DFT results

unimolecular rate theory on CCSD(T)//PBE0-D3(BJ) gives gaseous TaI5 (10 Pa in 100 Pa of N2) (remark: the same calculation in ωB97M-V missed its lab check on main-group rates) a log10 of the upper-bound overall first-order rate of one-step unimolecular decomposition in s⁻¹ at 100 °C of -8.3, a log10 of the upper-bound overall first-order rate of one-step unimolecular decomposition in s⁻¹ at 200 °C of -3.3, a log10 of the upper-bound overall first-order rate of one-step unimolecular decomposition in s⁻¹ at 300 °C of -0.3, a log10 of the upper-bound overall first-order rate of one-step unimolecular decomposition in s⁻¹ at 400 °C of 1.5 and a temperature where the upper bound to the summed rate of one-step unimolecular decomposition pathways equals 0.01 s⁻¹ of 235 °C.

DFT-r2SCAN predicts that F on C's site next to N on C's site in 4H-SiC in P63mc (4H polytype, charge 0, on the C site with 4 Si at 1.89 Å and the C site with 4 Si at 1.88 to 1.90 Å) (remark: such values missed their lab check; the frozen core may make Si's shifts 10 to 20% too large) has a Si 2p initial-state CLS (binding-energy scale, perfect-crystal reference) of one atom at a distance of 3.3 Å from the defect centre of -0.04 eV.

DFT-HSE06 gives N on O's site in amorphous InGaZnO4 (cooled at 3 K/ps) (at an O site originally bonded to Ga at 1.82 Å, Zn at 1.91 Å, In at 2.07 Å, Fermi level at the conduction band minimum, against ½N2 and ½O2) (remark: a learned potential made the glass; not checked against measurements, and a related check on crystals missed; one site in one model) an E$_{f}$ (q = +1) of 5.30 eV and an E$_{f}$ (q = -1) of 4.07 eV.

HSE06//r2SCAN+rVV10 predicts that initially clean bixbyite In$_{2}$O$_{3}$(111) with 0.6 O atoms per nm² each replaced by 2 Br (cell area 1.78 nm²) has a vacuum-level shift ΔE$_{vac}$ from the unmodified surface, with the slab-interior potential as reference of 0.26 eV.

DFT-r2SCAN gives As on Si's site next to interstitial C in diamond cubic Si in Fd-3m (in its lowest form at each charge) an ε(+/0) − E$_{v}$ of 0.46 eV, a pressure coefficient of ε(+1/0) − E$_{V}$ of -9 meV/GPa and a rate of change with pressure of E$_{C}$ − E$_{T}$ for the (+1/0) level of -9 meV/GPa.

DFT (LDA) gives wurtzite-structure Al$_{0.67}$Sc$_{0.33}$N with 25% of its cation sites occupied by Ga (zero stress, one Al$_{20}$Sc$_{16}$Ga$_{12}$N$_{48}$ special quasirandom structure (SQS), single-domain) (remark: not checked against measurements) a second-order elastic constant C11 of 302 GPa, a second-order elastic constant C12 of 155 GPa, a second-order elastic constant C13 of 137 GPa, a second-order elastic constant C33 of 207 GPa and a second-order elastic constant C44 of 90 GPa.

HSE06 ΔSCF on r2SCAN+rVV10 geometries predicts that a surface Al atom (bonded to 3 O, and to O of the adsorbate; 0.4 Å above the adsorbate-free surface's top heavy atom) beside intact adsorbed AlMe2(OiPr) on bare, unpassivated (0001) surface of the α polymorph of Al$_{2}$O$_{3}$ (adsorbed at an areal density of 0.73/nm²) (remark: its lab check passed, but had no case like this; its calibration, in a metal, may not carry over; at best metastable, as a reacted form is lower) has an Al 2p3/2 core-level binding energy (CLBE, from the surface's pre-adsorption vacuum level, aligned to one measured peak) of 78.82 eV.

harmonic transition-state theory on optB88-vdW//rev-vdW-DF2 predicts that O$_{3}$* → O$_{2}$* + O* on Rh(111) precovered with 6.0 O/nm² (A = 1.01 nm²) (remark: the same calculation in rev-vdW-DF2 missed its lab check on clean surfaces' barriers) has a log10 of the backward rate constant in site⁻¹ s⁻¹ at 300 °C and unit coverages of -4.3 and a log10 of the reactive uptake coefficient at 300 °C, excluding site blocking by the layer of 0.0.

ωB97M-V//ωB97X-D3(BJ) predicts that gaseous Fe(allyl)2 (name: bis(allyl)iron) has a ground-state multiplicity of 3.

r2SCAN ΔSCF on r2SCAN+rVV10 geometries predicts that a surface O atom (bonded to Si, and to Si of the adsorbate; accepting an H bond from N; level with the adsorbate-free surface's top heavy atom) beside the adsorbed product of the step O-H* + SiMe3(NMe2) → O-SiMe3* + HNMe2 on Si$_{3}$N$_{4}$(0001) (β phase, OH: 6.0 nm⁻², NH: 6.0 nm⁻²) (adsorbed at an areal density of 0.67/nm²) (remark: its lab check passed, but had no case like this; the surface is metastable, as it has a lower form; the product may have lower forms) has an O 1s core-level binding energy (CLBE, from the surface's pre-adsorption vacuum level, aligned to one measured peak) of 537.29 eV.

PBEsol ΔSCF on r2SCAN geometries predicts that Mg$_\text{Hf}$ in monoclinic hafnium oxide in P2$_{1}$/c, monoclinic (charge 0, atom: Mg with 7 O at 2.03 to 2.33 Å, part of the defect) (remark: such values missed their lab check, which had only other elements; the frozen core may make Mg's shifts 10 to 20% too large) has a Mg 2p binding energy minus that of magnesium substituting for hafnium in charge state -2 of 0.56 eV.

scalar-relativistic r2SCAN gives an isolated pair of neutral Ca and Mo atoms (lowest electronic state found, positive if the Mo end is positive) a dipole moment at a separation of 0.6 Å of 1.66 D, a dipole moment at a separation of 0.7 Å of 2.06 D, a dipole moment at a separation of 0.8 Å of 2.79 D, a dipole moment at a separation of 0.9 Å of 2.01 D, a dipole moment at a separation of 1 Å of 0.89 D and a dipole moment at a separation of 1.1 Å of 0.78 D.

DFT-HSE06 predicts that O on As's site in free-standing monolayer arsenene (buckled honeycomb) (remark: such sites, shapes and spins missed their lab check) has an overall spin moment when the charge is -1 of 0.0 μ_B, a d$_{NN}$(O–As), q = -1 of 1.84 angstrom and a Q$_{B}$(O) at q = -1 of -1.19 e.

HISS predicts that defect complex of an oxygen vacancy and an added nitrogen atom near the a-Al$_{2}$O$_{3}$/a-InGaZnO$_{4}$ heterointerface (a-InGaZnO$_{4}$ side of interface 1, d = 2.4 Å) (remark: one site in one model; includes a wider rearrangement of the stack; not checked against measurements) has an energy released on binding a free N atom, with the defect in charge state +1 both before and after of 3.74 eV.

DFT-PBEsol predicts that the band of the antisymmetric C-H stretch of CH3 bonded to N (the highest in wavenumber of 3 such; one mode per cell) at the reacting site after the step O-H* + O-Hf(C5H5)(NMe2)2* → (O)2Hf(C5H5)(NMe2)* + HNMe2 (earlier: HfCp(NMe2)3 binds at O-H and loses NMe2 as HNMe2) on amorphous SiO2 with 4.1 OH per nm² (1.5 nm² cell) (remark: not checked against measurements; one small patch, and a learned potential made the glass; the product may have lower forms; rough, from few k-points) has an IR intensity per cell summed over both in-plane directions of 3.2 km/mol.

DFT-PBEsol gives tungsten disilicide in I4/mmm, tetragonal (C11b crystal, shear plane (001), shear direction [100], cell otherwise free to relax) a true shear stress at a shear strain of 1.4% of 2.96 GPa, a true shear stress at a shear strain of 3.5% of 7.38 GPa, a true shear stress at a shear strain of 7% of 14.3 GPa, a true shear stress at a shear strain of 10.5% of 20.8 GPa, a true shear stress at a shear strain of 14% of 26.8 GPa and a true shear stress at a shear strain of 17.5% of 32.0 GPa.

PBEsol ΔSCF on r2SCAN geometries predicts that the H$_\text{i}$–Ag$_\text{Zn}$ pair in wurtzite zinc oxide (charge 0, atom: Ag with 1 H at 1.96 Å, 3 O at 2.18 to 2.20 Å and 2 Zn at 2.82 Å, part of the defect) (remark: such values missed their lab check, which had only other elements) has an Ag 3d binding energy minus that of silver substituting for zinc in charge state -1 of 1.45 eV.

harmonic transition-state theory on r2SCAN+rVV10//rev-vdW-DF2 gives the elementary step C$_{2}$H$_{5}$* → CH$_{3}$CH* + H* at the Ni/Si-terminated (111) surface of NiSi (remark: the same calculation in rev-vdW-DF2 missed its lab check on barriers; the barrier may be too low, as DFT didn't follow the whole path) a log₁₀ of the forward rate constant k$_{f}$ (s⁻¹) at 200 °C of -0.6, a log₁₀ of the forward rate constant k$_{f}$ (s⁻¹) at 300 °C of 1.7, a log₁₀ of the forward rate constant k$_{f}$ (s⁻¹) at 400 °C of 3.4 and a log10 of the backward rate constant in site⁻¹ s⁻¹ at 300 °C and unit coverages of 1.6.

DFT-r2SCAN predicts that an O vacancy near the interface of amorphous HfO2 on amorphous InGa3Zn2O8 (4.1 Å into the amorphous InGa3Zn2O8 from interface 1, at a site bonded to 1 Ga + 2 In, Fermi level at the VBM of amorphous InGa3Zn2O8, against O2 molecules) (remark: one site in one model; a nearby site is lower; a lower structure may be missing; not checked against measurements) has an E$_{f}$ (q = +2) of 0.12 eV.

harmonic transition-state theory on rev-vdW-DF2 gives the reaction NbH2(Cp)* → NbH2* + (Cp)* on Si-terminated NbSi2(10-12) (remark: this method missed its lab check on barriers; the surface itself rearranges; the path may rise further; only an estimate, as no saddle converged; further bonds break past the saddle) a log₁₀ of the forward rate constant k$_{f}$ (s⁻¹) at 200 °C of -21.5, a log₁₀ of the forward rate constant k$_{f}$ (s⁻¹) at 300 °C of -15.6, a log₁₀ of the forward rate constant k$_{f}$ (s⁻¹) at 400 °C of -11.4 and a log10 of the backward rate constant in site⁻¹ s⁻¹ at 300 °C and unit coverages of 0.3.

transition-state theory on CCSD(T)//PBE0-D3(BJ) predicts that the gas-phase reaction Si(OMe)4 + H2O → Si(OH)(OMe)3 + MeOH (remark: not checked against measurements; the barrier from the reactants' complex may be much higher) has a log10(k$_{obs}$/s⁻¹) under pseudo-first-order conditions, 100 Pa co-reactant, 200 °C of -9.0, a log10(k$_{obs}$/s⁻¹) under pseudo-first-order conditions, 100 Pa co-reactant, 300 °C of -7.0 and a log10(k$_{obs}$/s⁻¹) under pseudo-first-order conditions, 100 Pa co-reactant, 400 °C of -5.6.

LC-ωPBE-D3(BJ)/SMD//B3LYP-D4 gives the aqueous cleavage of the Si-O bond of Si(OH)3-OSi(OH)3 (a cluster model of SiO2) by water (helped by F⁻) (3 further explicit waters, etchant at 1 mol/L, associative path) (remark: this method missed its lab check; the change with temperature is unreliable) a lg(k/s⁻¹) per bond from Eyring theory at 80 °C and c(etchant) = 1 mol/L of 1.7.

r2SCAN+rVV10 gives the reaction Si-N + CH3OH → Si-OCH3 + H-N of one molecule with one Si-N bond in hydrogenated amorphous silicon nitride (SiN:H) with 20% H (modelled as Si44N62H26) (at one 1.76 Å bond picked as typical, with the attacked Si bonded to 4 N, and the leaving N to 3 Si at angles of 120° and 122° to the bond, in the product) (remark: the glass is a bond-switching model; the attacked bond doesn't fully break) a net Bader charge of the silicon atom under attack of 3.11 e, a partial charge (Bader) on the leaving N of -1.98 e, an atoms-in-molecules (AIM) net charge of the molecule's oxygen of -1.38 e and an AIM charge on the hydrogen atom being transferred of 0.43 e.

DFT-r2SCAN gives an O atom (bonded to 1 Ga and 2 Zn; to 1 Ga and 3 Zn without the defect; 2.98 Å from the defect) at interstitial H (charge +1; as a hydroxyl; nearest metals Zn at 2.4 Å, Ga at 2.5 Å, Zn at 2.6 Å, Zn at 2.8 Å and Zn at 2.9 Å) in a-InGaZnO (In:Ga:Zn = 1:3:6) (remark: not checked against measurements; a learned potential made the glass; without the cell's charged background, about 0.2 eV higher per unit of positive charge; with the core hole its sign may differ) a ΔE$_{B}$(O 1s, initial state) with respect to the pristine-film O average of 0.04 eV and an O 1s binding energy shift in the initial-state approximation, relative to the same atom without the defect of 0.03 eV.